{"formula": "silicon (Si)", "case": "Pt-As pair (Pt_Si–As_Si), charge -1, spin 1, about C3v symmetry, nucleus: Si with 4 Si at 2.36 Å, 7.69 Å from the atom with the most spin, mean of 6 alike", "xc": "PBEsol on HSE06 geometries", "remark": "the ground state is unsure; sensitive to the k-mesh; rough, as it's sensitive to the k-mesh; the isotropic part lacks core polarization", "Si-29 contact hyperfine constant [MHz]": -2.57, "A_dip(²⁹Si) (A∥ = A_iso + 2A_dip) [MHz]": -0.88}